r2SCAN meta-GGA run on Li5B7H26 (Cmmm, orthorhombic) finished: cell volume per atom = 9.0 Å³/atom
DFT (PBEsol) run on Pd7Ni2Te (P-3, trigonal) finished: elastic shear modulus = 44 GPa, tensile modulus = 123 GPa
r2SCAN meta-GGA run on Th2BC (Cmcm, orthorhombic), (041) slab finished: surface energy per unit area = 1.14 J/m2
r2SCAN meta-GGA run on CoMg (P4/nmm, tetragonal) finished: maximum local magnetic moment = 1.93 μB, magnetisation μ_0M = 0.67 T, magnitude of the spin polarisation P at the Fermi energy = 47 %, energy by which FM order is favored over the best competing order = 23 meV per magnetic atom
r²SCAN+U run on VRuAl2O6 (R3, rhombohedral) finished: maximum local magnetic moment = 1.53 μB, magnetisation μ_0M = 0.13 T, magnitude of the spin polarisation P at the Fermi energy = 100 %, energy by which FM order is favored over the best competing order = 12 meV per magnetic atom
r2SCAN meta-GGA run on IrBaO4 (P-1, triclinic) finished: cell volume per atom = 16.4 Å³/atom
r2SCAN meta-GGA run on Rb3K4Mg8Ga8(NO)F48·H2O (P1) finished: enthalpy of formation = -3.09 eV per atom
r²SCAN+rVV10 run on In2SiS5 (C2/m), no spin finished: enthalpy of formation = -0.69 eV per atom
a test of r²SCAN's magnetic order (no splitting calculated) run on GeV2O5 (C2/c) (remark: not an altermagnet) finished: average altermagnetic spin splitting (HSE06) = 0.000 eV
HSE06 hybrid DFT run on Pt3Sb (I4/mmm) finished: computed VBM–CBM gap = 0.00 eV
r2SCAN meta-GGA run on Ir2Ni (Immm, orthorhombic) finished: magnetic moment = 0.00 μ_B/atom
r2SCAN meta-GGA run on Ga2B3 (C2/m, monoclinic) finished: density = 4.75 g/cm³, formation energy with respect to competing phases = 66 meV atom⁻¹, cohesive energy of the solid = 4.78 eV per atom, total density of states (TDOS) at E_F = 0.11 per eV per atom
DFT (PBEsol) run on GaFe4S8 (F-43m, cubic) finished: B_0 = 91 GPa
r²SCAN+rVV10 run on Sc2Mg2Te5 (C2/c, monoclinic) finished: cell volume per atom = 28.1 Å³/atom
r²SCAN+rVV10 run on CdTe (P42/mnm) finished: magnetic moment = 0.00 μ_B/atom
r²SCAN+rVV10 run on MnCoIrSi (F-43m) finished: density = 11.30 g/cm³, formation energy with respect to competing phases = -12 meV atom⁻¹, cohesive energy of the solid = 5.77 eV per atom, total density of states (TDOS) at E_F = 0.22 per eV per atom
r2SCAN meta-GGA run on FeLi2Ge (F-43m, cubic) finished: magnetic moment = 0.00 μ_B/atom
r²SCAN+rVV10 run on GeSe3S (P21, monoclinic) finished: density = 4.09 g/cm³, formation energy with respect to competing phases = 54 meV atom⁻¹, cohesive energy of the solid = 3.20 eV per atom
r²SCAN+rVV10 run on InZnSbTe (P3m1, trigonal) finished: cell volume per atom = 31.6 Å³/atom
r2SCAN meta-GGA run on MoP2O6 (P21/m) finished: maximum local magnetic moment = 0.83 μB, magnetisation μ_0M = 0.00 T, energy by which FM order is favored over the best competing order = -159 meV per magnetic atom
r2SCAN meta-GGA run on Fe2ScSi2 (Pbcm, orthorhombic) finished: B_0 = 147 GPa
r²SCAN+rVV10 run on MgRb2Br4 (I4/mmm, tetragonal) finished: magnetic moment = 0.00 μ_B/atom
r2SCAN meta-GGA run on ZnBaSb2O5 (Pbcm, orthorhombic) finished: density = 4.84 g/cm³, formation energy with respect to competing phases = 80 meV atom⁻¹, cohesive energy of the solid = 4.36 eV per atom
r2SCAN meta-GGA run on Ni3Bi3O11 (Pn-3, cubic) finished: cell volume per atom = 10.7 Å³/atom
r2SCAN meta-GGA run on Mo2InN3 (P63/mmc, hexagonal) finished: cell volume per atom = 11.8 Å³/atom
r²SCAN+U run on BeNiScO4 (Pnma) finished: formation energy with respect to competing phases = 35 meV atom⁻¹
r²SCAN+U run on FeCs2O4 (Pnma, orthorhombic) finished: elastic shear modulus = 12 GPa, tensile modulus = 32 GPa
r²SCAN+rVV10 run on NbCrP3 (Pmc21) (remark: the magnetic order is undecided) finished: maximum local magnetic moment = 2.06 μB, magnetisation μ_0M = 0.00 T, magnitude of the spin polarisation P at the Fermi energy = 0.00 %, energy by which FM order is favored over the best competing order = -1 meV per magnetic atom
r²SCAN+rVV10 run on Au3SeF (Pmma, orthorhombic) finished: density = 9.21 g/cm³, formation energy with respect to competing phases = 331 meV atom⁻¹, cohesive energy of the solid = 3.16 eV per atom
r²SCAN+U run on GaIn3Fe3MnO12 (C2/c, monoclinic) finished: magnetic moment = 0.05 μ_B/atom
r2SCAN meta-GGA run on CuYBaO3 (Cmce, orthorhombic) finished: cell volume per atom = 16.7 Å³/atom
r²SCAN+rVV10 run on AuLaSe (Pnma, orthorhombic) finished: cell volume per atom = 25.9 Å³/atom